Compound, System, Theory, Remark, Relative energy ΔE of the reactant complex (free gas + empty glass = 0) [eV]
Si₃₆N₂₂C₂₈H₅₄ model of a-SiCN:H at 39 at% H, "reaction Si-N + H2 → Si-H + H-N of one molecule with one Si-N bond, at one 1.73 Å bond picked as typical, with the attacked Si bonded to 2 N and 2 C, and the leaving N to 1 H and 2 Si at angles of 121° and 123° to the bond", PBE0-D3(BJ) on r2SCAN+rVV10 geometries, not checked against measurements; the glass is a bond-switching model, -0.08